- cubic titanium trialuminide: MACE-MPA-0 (machine-learned potential) (remark: doubtful: the cell and its end members may not have kept one structure) mixing energy relative to Al and Ti in the Fm$\bar{3}$m structure -401.5 meV/atom